With r2SCAN, we obtain for SrCaTiSnO6 (Pmmm, orthorhombic) (remark: doubtful: it includes the strain energy of another functional's geometry) an energy of mixing from Sr2TiSnO6 and Ca2TiSnO6 in the P4/mmm structure of 1.137 meV/atom.